First-principles data

- Hf2SiB6 in P6/mmm: DFT-LDA computed band gap 0.00 eV
- CaMgAu2In2 in P-3m1: r2SCAN meta-GGA volume 22.4 Å³/atom
- Cu3Ir4Si2 in P-3m1: r2SCAN meta-GGA formation energy -0.28 eV/atom
- C2F6O3 in P-1, external pressure of 3 GPa: HSE06+D3(BJ) computed smallest direct gap 7.887 eV
- LaRhCo2 in R-3m: SevenNet-0 (machine-learned potential) (remark: without LO-TO splitting) highest zone-center phonon frequency 201 cm-1
- Sr4Ti3O10 in I4/mmm, +1% biaxial strain in the (001) plane, other dimensions held: rigid-ion Morse (force field) energy relative to the unstrained cell 2.491 meV/atom, mean in-plane stress, positive in tension 3.019 GPa
- BaGeO in R-3m: DFT (PBEsol) (remark: without LO-TO splitting) highest zone-center phonon frequency 327 cm-1
- RbAgCaH4 in I4mm: DFT (PBEsol) hole mass (harmonic mean over directions) 0.760 m_e
- GeSi3C6 in Cm, external pressure of 5 GPa: DFT (PBEsol) volume 9.5 Å³/atom
- 6H-SiC: DD-RSH-CAM computed smallest direct gap 4.413 eV; vs observed: SiC (cubic, F-43m): smallest direct gap = 6.0 eV (300 K)
- Ti3SSe5 in P3m1: r2SCAN+rVV10 lowest optical phonon at the zone centre (negative if imaginary) 24.60 cm⁻¹
- Sc4CN in P2/m: HSE06 hybrid DFT formation energy -0.97 eV/atom